DFT results

HSE06 + Boltzmann transport with a constant mean free path predicts that delta′-niobium(III) nitride (relaxed using the r2SCAN functional) (remark: the same calculation in r2SCAN missed its lab check) has an apparent carrier conc. n_Hall at 295 K (from magnitude of avg. R_H) of 0.897 ×10²² cm⁻³ and a Hall mobility at 295 K divided by the mean free path in nm of 2.32 cm²/Vs.